Calculated properties

monoclinic ReI<sub>3</sub> in P2<sub>1</sub>/m, No. 11; r²SCAN+rVV10; effective mass of electrons: 8.00 m0